crystal & symmetry & case & method & ⟨ε$_⊥$⟩ [%] \\
\hline
Mg2Al2Te4Se & P-3m1 & -1% uniaxial strain along [1-100] & HSE06+D3 & 0.242 \\
LaScGa2 & P4/mmm & +1% uniaxial strain along [001] & DFT (r2SCAN) & -0.331 \\
gallium mononitride & - & +1.2% uniaxial strain along [11-20] & DFT (r2SCAN) & -0.297 \\
BaNiO3 & P63mc & -3% uniaxial strain along [11-20] & DFT (PBEsol) & 0.612 \\
9R-barium ruthenium trioxide & - & -2.4% uniaxial strain along [11-20] & DFT (r2SCAN) & 0.700 \\
As$_2$NaO$_7$Y & C2 & +1% uniaxial strain along [100] & DFT (r2SCAN) & -0.262 \\
Ca2Cu2PAs & P-6m2 & +0.8% uniaxial strain along [1-100] & DFT (r2SCAN) & -0.191 \\
O$_6$Sc$_2$SnZn & R3 & -2% uniaxial strain along [0001] & DFT (r2SCAN) & 0.490 \\
AgI$_4$Li$_2$Na & I-42m & -3% uniaxial strain along [110] & DFT (r2SCAN) & 1.119 \\
AlCoCu & I4mm & -1.2% uniaxial strain along [110] & DFT (r2SCAN) & 0.397 \\
ordered MgSe$_{0.4}$Te$_{0.6}$ & I-4m2 & +1.6% uniaxial strain along [001] & DFT (r2SCAN) & -0.626 \\
AlPSi & P3m1 & -1.5% uniaxial strain along [0001] & DFT (r2SCAN) & 0.291 \\
ordered Mg$_{0.4}$Cd$_{0.6}$S$_{0.6}$Te$_{0.4}$ & R3m & -1.6% uniaxial strain along [11-20] & hybrid DFT (HSE06) & 0.516 \\
OSb$_2$Sr$_4$ & I4mm & -2% uniaxial strain along [001] & DFT (PBEsol) & 0.463 \\
diniobium pentoxide & C2/m & +1.6% uniaxial strain along [100] & DFT (r2SCAN) & -0.057 \\
MoP & P-6m2 & +2.4% uniaxial strain along [1-100] & DFT (r2SCAN) & -0.553 \\
Cd$_3$Hg$_2$MgS$_6$ & P3m1 & +1.6% uniaxial strain along [11-20] & hybrid DFT (HSE06) & -0.572 \\
F$_2$Mn$_2$OSr$_2$Te$_2$ & I4/mmm & -1% uniaxial strain along [110] & hybrid DFT (HSE06) & 0.331 \\
AlB$_3$N$_4$ & P-4m2 & +1.5% uniaxial strain along [110] & DFT (r2SCAN) & -0.344 \\
ordered AlP$_{0.5}$Sb$_{0.5}$ & R3m & +1.5% uniaxial strain along [0001] & hybrid DFT (HSE06) & -0.312 \\
ordered HgSe$_{0.5}$Te$_{0.5}$ & P3m1 & +1.5% uniaxial strain along [1-100] & DFT (r2SCAN) & -0.551 \\
ordered ZnS$_{0.25}$Se$_{0.75}$ & I-42m & +1% uniaxial strain along [001] & DFT (r2SCAN) & -0.367 \\
ordered CdS$_{0.2}$Se$_{0.2}$Te$_{0.6}$ & R3m & +1.6% uniaxial strain along [0001] & hybrid DFT (HSE06) & -0.462 \\
L10 CoPt & P4/mmm & -1.2% uniaxial strain along [110] & DFT (r2SCAN) & 0.548 \\
CsS$_2$Sc & P6$_3$/mmc & -4.5% uniaxial strain along [1-100] & hybrid DFT (HSE06) & 1.099 \\
CaPdNiP2 & I-4m2, tetragonal & [001] axis strained uniaxially by +3.6% & DFT (r2SCAN) & -1.120 \\
β-cristobalite silicon(IV) oxide & I-42d & +1% uniaxial strain along [110] & DFT (r2SCAN) & 0.040 \\
K$_2$Se$_4$TlV & I-42m & -2% uniaxial strain along [001] & hybrid DFT (HSE06) & 0.308 \\
1T-palladium diselenide & P-3m1 & +1% uniaxial strain along [0001] & DFT (r2SCAN) & -0.151 \\
tetragonal germanium(IV) oxide & - & +2% uniaxial strain along [110] & DFT (r2SCAN) & -0.190 \\
ordered Sc$_{0.5}$Ga$_{0.5}$N & R-3m & +2% uniaxial strain along [0001] & DFT (r2SCAN) & -0.328 \\
Cl$_4$CsGeRb & I4mm & -1% uniaxial strain along [110] & hybrid DFT (HSE06) & 0.322 \\